First-principles data

Crystal  Space group  Case  Functional  Remark  Result
8H-carborundum  P63mc  point defect Mn_Si (site 2 of 4), 12.5% Mn  hybrid DFT (HSE06)  -  theoretical E_LUMO − E_HOMO 0.000 eV; total magnetic moment per cell 3 μ_B; largest local spin magnetic moment μ_spin 3.420 μ_B
ordered InAs0.25Sb0.75  I-42m  neutral point defect In_Sb (site 2 of 2), 32-atom cell  AM05  -  theoretical E_LUMO − E_HOMO 0.000 eV
Li6UO6  R-3m  F substituting for O, 1 in 24  DD-r²SCANH  -  theoretical E_LUMO − E_HOMO 4.272 eV; total magnetic moment per cell 1 μ_B; largest local spin magnetic moment μ_spin 1.105 μ_B
SnGe8Si3  P3m1  P substituting for Ge (site 1 of 8), 1 in 32  hybrid DFT (HSE06)  -  theoretical E_LUMO − E_HOMO 0.000 eV
LaPS  Pnma  point defect Si_P, 12.5% Si  r²SCAN+D3(BJ)-ATM  doubtful: the moment doesn't fit the electron count, so bands are partly filled on this k-mesh  theoretical E_LUMO − E_HOMO 0.000 eV
Ag3PSe4  Pmn21  point defect Ir_P, 1 in 4  DFT-PBEsol  -  theoretical E_LUMO − E_HOMO 0.126 eV
ZnHg3STe3  R3m  -  PBEsol+D3(BJ)  -  theoretical E_LUMO − E_HOMO 0.096 eV
ZrHf4S2Se8  P3m1  point defect Lu_Hf (site 4 of 4), 1 in 12  DFT-PBEsol  -  theoretical E_LUMO − E_HOMO 0.000 eV